DFT results

[DFT-r2SCAN] LaCoIr in C2/m: Co NQCC (absolute value) = 33.4 MHz, highest Co NQR frequency = 6.89 MHz
[DFT-r2SCAN] MgIrIn in P4_2/mmc: In NQCC (absolute value) = 606 MHz, highest In NQR frequency = 99.2 MHz
[DFT-r2SCAN] HfTi2Mn9 in C2/m: Ti NQCC (absolute value) = 6.94 MHz, highest Ti NQR frequency = 1.46 MHz
[DFT-r2SCAN] Sc2Ni2Cu in Immm: Ni NQCC (absolute value) = 25.6 MHz, highest Ni NQR frequency = 12.9 MHz, copper electric field gradient (Vzz) = 5.73 ×10²¹ V/m², asymmetry parameter η of the Cu EFG tensor = 0.56, Cu NQCC (absolute value) = 30.5 MHz, highest Cu NQR frequency = 16.0 MHz
[DFT-r2SCAN] TaNb3Mo in Cm: Mo NQCC (absolute value) = 0.556 MHz, highest Mo NQR frequency = 0.166 MHz
[DFT-r2SCAN] Cu2ZnZrS4 in I-42m: Zn NQCC (absolute value) = 0.325 MHz, highest Zn NQR frequency = 0.098 MHz, zirconium electric field gradient (Vzz) = 2.89 ×10²¹ V/m², asymmetry parameter η of the Zr EFG tensor = 0.00, Zr NQCC (absolute value) = 12.3 MHz, highest Zr NQR frequency = 3.69 MHz
[DFT-r2SCAN] La2Au4ZnAl3 in P-4m2: Zn NQCC (absolute value) = 2.72 MHz, highest Zn NQR frequency = 0.817 MHz
[DFT-r2SCAN] La3CuO in Cmcm: O NQCC (absolute value) = 0.145 MHz, highest O NQR frequency = 0.042 MHz
[r²SCAN+rVV10] Rb3NaS2 in Ibam: S NQCC (absolute value) = 2.87 MHz, highest S NQR frequency = 1.60 MHz
[r²SCAN+rVV10] Ba4N2IBr in R-3m: I NQCC (absolute value) = 237 MHz, highest I NQR frequency = 71.2 MHz, bromine electric field gradient (Vzz) = 4.39 ×10²¹ V/m², asymmetry parameter η of the Br EFG tensor = 0.00, Br NQCC (absolute value) = 32.7 MHz, highest Br NQR frequency = 16.4 MHz
[DFT-r2SCAN] BaNi2In2 in C2/m: Ni NQCC (absolute value) = 11.2 MHz, highest Ni NQR frequency = 5.67 MHz, indium electric field gradient (Vzz) = -11.6 ×10²¹ V/m², asymmetry parameter η of the In EFG tensor = 0.66, In NQCC (absolute value) = 217 MHz, highest In NQR frequency = 34.8 MHz
[DFT-r2SCAN] BaSrH2Cl2 in P4mm: Sr NQCC (absolute value) = 5.09 MHz, highest Sr NQR frequency = 0.848 MHz, hydrogen electric field gradient (Vzz) = -0.012 ×10²¹ V/m², asymmetry parameter η of the H EFG tensor = 0.26, H NQCC (absolute value) = 0.0009 MHz, highest H NQR frequency = 0.0007 MHz
[DFT-r2SCAN] Ca2Ag3AlSn4 in P-4m2: Al NQCC (absolute value) = 3.68 MHz, highest Al NQR frequency = 1.11 MHz
[r²SCAN+rVV10] NaGdCl4 in P-1: Gd NQCC (absolute value) = 220 MHz, highest Gd NQR frequency = 119 MHz
[DFT-r2SCAN] Zr6As2S in C2/m: S NQCC (absolute value) = 2.70 MHz, highest S NQR frequency = 1.40 MHz
[DFT-r2SCAN] Gd3MgPdCd2Ga2 in Amm2: Pd NQCC (absolute value) = 75.9 MHz, highest Pd NQR frequency = 20.6 MHz, cadmium electric field gradient (Vzz) = -1.50 ×10²¹ V/m², asymmetry parameter η of the Cd EFG tensor = 0.24, gallium electric field gradient (Vzz) = -5.80 ×10²¹ V/m², asymmetry parameter η of the Ga EFG tensor = 0.39
[DFT-r2SCAN] HfV6Ge6 in P6/mmm: V NQCC (absolute value) = 7.86 MHz, highest V NQR frequency = 1.60 MHz
[r²SCAN+rVV10] C6H6CeNO8S in P-1: S NQCC (absolute value) = 3.23 MHz, highest S NQR frequency = 1.79 MHz
[DFT-r2SCAN] LaPdSn5 in P4/mmm: Pd NQCC (absolute value) = 3.03 MHz, highest Pd NQR frequency = 0.909 MHz
[r²SCAN+rVV10] K2La2SnS6 in C2/m: La NQCC (absolute value) = 39.7 MHz, highest La NQR frequency = 8.47 MHz, tin electric field gradient (Vzz) = -5.23 ×10²¹ V/m², asymmetry parameter η of the Sn EFG tensor = 0.21
[DFT-r2SCAN] Hf2Cu2Ga3 in C2/m: Cu NQCC (absolute value) = 11.3 MHz, highest Cu NQR frequency = 5.65 MHz
[r²SCAN+rVV10] CsLi2AcSb2 in P-3m1: Li NQCC (absolute value) = 0.259 MHz, highest Li NQR frequency = 0.129 MHz, actinium electric field gradient (Vzz) = 0.97 ×10²¹ V/m², asymmetry parameter η of the Ac EFG tensor = 0.00, antimony electric field gradient (Vzz) = 1.94 ×10²¹ V/m², asymmetry parameter η of the Sb EFG tensor = 0.00
[r²SCAN+U] KNaCoO3 in C2/c: Na NQCC (absolute value) = 2.02 MHz, highest Na NQR frequency = 1.15 MHz, cobalt electric field gradient (Vzz) = 10.9 ×10²¹ V/m², asymmetry parameter η of the Co EFG tensor = 0.88, Co NQCC (absolute value) = 110 MHz, highest Co NQR frequency = 21.7 MHz
[DFT-r2SCAN] SrMg2IrGa in P4/mmm: Mg NQCC (absolute value) = 23.2 MHz, highest Mg NQR frequency = 6.85 MHz, gallium electric field gradient (Vzz) = -21.8 ×10²¹ V/m², asymmetry parameter η of the Ga EFG tensor = 0.00, Ga NQCC (absolute value) = 90.1 MHz, highest Ga NQR frequency = 45.1 MHz